crystal	symmetry	method	remark	mixing enthalpy with respect to Cm InGa5TeSe5 and Cm InGa5TeS5 [meV per atom]
InGa5TeSeS4	Cm	HSE06+D3(BJ)	doubtful: it includes the strain energy of another functional's geometry	-2.829